Calculated properties

When MnWVTi (space group F-43m) is calculated with r²SCAN, the density of states within about 0.4 eV of the Fermi level is 1.092 states/eV per atom.
We ran HSE06 on W substituting for Rh (12-fold site) in Rh2Al5 (space group P63/mmc) (1 in 8) and found that its density of states within about 0.4 eV of the Fermi level is 0.244 states/eV per atom.